First-principles data

We ran r2SCAN+D3(BJ)-ATM on ordered Hf0.5Ti0.5O2 (Cmmm, orthorhombic) and found that its energy per atom referenced to the P4/mmm structure is -149.9 meV atom⁻¹. When KLaSn2O6 (Fm-3m, cubic) is calculated with PBE (remark: doubtful: it includes the strain energy of another functional's geometry), the energy per atom referenced to the P4/mmm structure is 95.58 meV atom⁻¹. We ran SevenNet-l3i5 (machine-learned potential) on MgIn3 (I4/mmm, tetragonal) and found that its energy per atom referenced to the P4/mmm structure is 8.52 meV atom⁻¹. When ordered Cd0.5Hg0.5Se (R3m, rhombohedral) is calculated with r²SCAN, the energy per atom referenced to the P4/mmm structure is -124.9 meV atom⁻¹. We ran r2SCAN+rVV10 on AgSbTe2 (silver antimony ditelluride) (P42/mmc, tetragonal) (remark: doubtful: it includes the strain energy of another functional's geometry) and found that its energy per atom referenced to the P4/mmm structure is 93.83 meV atom⁻¹. We ran BLYP on ordered PbZr0.5Ti0.5O3 (R3m, rhombohedral) and found that its energy per atom referenced to the P4/mmm structure is -39.50 meV atom⁻¹. When CoPt (Pm-3m, cubic) is calculated with MACE-MPA-0 (machine-learned potential), the energy per atom referenced to the P4/mmm structure is 169.4 meV atom⁻¹. When PbBi (R-3m) is calculated with LAK (remark: doubtful), the energy per atom referenced to the P4/mmm structure is 21.58 meV atom⁻¹. We ran PBE on ordered Hf0.5Zr0.5O2 (Cmmm, orthorhombic) and found that its energy per atom referenced to the P4/mmm structure is -40.43 meV atom⁻¹. We ran HSE06 on ordered SrHf0.5Ti0.5O3 (P4mm, tetragonal) (remark: doubtful: it includes the strain energy of another functional's geometry) and found that its energy per atom referenced to the P4/mmm structure is 0.03 meV atom⁻¹. When LiCuH2 (R-3m) (started as R-3m) is calculated with MACE-MPA-0 (machine-learned potential), the energy per atom referenced to the P4/mmm structure is 1.78 meV atom⁻¹. When NaPb (R-3m) is calculated with PBE (remark: doubtful: it includes the strain energy of another functional's geometry), the energy per atom referenced to the P4/mmm structure is 47.92 meV atom⁻¹. When ordered BaZr0.5Ti0.5O3 (P4mm, tetragonal) is calculated with WC (remark: doubtful: it includes the strain energy of another functional's geometry), the energy per atom referenced to the P4/mmm structure is 6.32 meV atom⁻¹. When β′-AgZn (Pm-3m, cubic) is calculated with WC (remark: doubtful: it includes the strain energy of another functional's geometry), the energy per atom referenced to the P4/mmm structure is 0.26 meV atom⁻¹. When ordered SrZr0.5Hf0.5O3 (I4/m, tetragonal) is calculated with rSCAN (remark: doubtful: it includes the strain energy of another functional's geometry), the energy per atom referenced to the P4/mmm structure is -35.66 meV atom⁻¹. When RuIr (P-6m2) is calculated with r²SCAN (remark: doubtful: it includes the strain energy of another functional's geometry), the energy per atom referenced to the P4/mmm structure is 7.54 meV atom⁻¹. When wurtzite InAs (P63mc) is calculated with MACE-MPA-0 (machine-learned potential), the energy per atom referenced to the P4/mmm structure is -410.3 meV atom⁻¹. We ran LDA on Ba2SnTiO6 (Fm-3m, cubic) (remark: doubtful: it includes the strain energy of another functional's geometry) and found that its energy per atom referenced to the P4/mmm structure is -9.18 meV atom⁻¹. We ran rigid-ion Morse (force field) on Sr2SnTiO6 (P4/mmm) (started as P4mm) and found that its energy per atom referenced to the P4/mmm structure is 0.00 meV atom⁻¹. When HfW (Pm-3m, cubic) is calculated with WC (remark: doubtful: it includes the strain energy of another functional's geometry), the energy per atom referenced to the P4/mmm structure is -162.0 meV atom⁻¹. We ran r²SCAN on MoCo (R-3m, rhombohedral) (remark: not the ground state; doubtful) and found that its energy per atom referenced to the P4/mmm structure is 183.1 meV atom⁻¹. When CdZnO2 (P3m1) is calculated with WC (remark: doubtful: it includes the strain energy of another functional's geometry), the energy per atom referenced to the P4/mmm structure is -84.58 meV atom⁻¹. When Pb2SnHfO6 (R3m, rhombohedral) is calculated with SCAN (remark: doubtful: it includes the strain energy of another functional's geometry), the energy per atom referenced to the P4/mmm structure is -40.62 meV atom⁻¹. We ran PBEsol+U on Sr2ZrTiO6 (P4mm) (remark: doubtful: it includes the strain energy of another functional's geometry) and found that its energy per atom referenced to the P4/mmm structure is -3.78 meV atom⁻¹. When Ca2ZrHfO6 (R3m) is calculated with WC (remark: doubtful: it includes the strain energy of another functional's geometry), the energy per atom referenced to the P4/mmm structure is -48.26 meV atom⁻¹. When CuIn (P4/mmm, tetragonal) (initial space group Cmmm) is calculated with WC (remark: doubtful: it includes the strain energy of another functional's geometry), the energy per atom referenced to the P4/mmm structure is -2.59 meV atom⁻¹. When NaBiS2 (sodium bismuth disulfide) (I41/amd, tetragonal) is calculated with PBE+D3(BJ), the energy per atom referenced to the P4/mmm structure is -66.78 meV atom⁻¹. When FeSi2 (iron disilicide) (P6/mmm, hexagonal) is calculated with PET-OMat-S (machine-learned potential), the energy per atom referenced to the P4/mmm structure is 636.7 meV atom⁻¹. When Mg3ZnO4 (Pm-3m) is calculated with r2SCAN+D4, the energy per atom referenced to the P4/mmm structure is -1.55 meV atom⁻¹. When NaBiTe2 (R-3m, rhombohedral) is calculated with PBE (remark: doubtful: it includes the strain energy of another functional's geometry), the energy per atom referenced to the P4/mmm structure is -121.1 meV atom⁻¹. We ran PBE on ordered PbHf0.5Ti0.5O3 (R3m, rhombohedral) (remark: doubtful: it includes the strain energy of another functional's geometry) and found that its energy per atom referenced to the P4/mmm structure is -31.61 meV atom⁻¹. We ran MACE-MPA-0 (machine-learned potential) on Pb2ZrSnO6 (R3m, rhombohedral) and found that its energy per atom referenced to the P4/mmm structure is -50.12 meV atom⁻¹.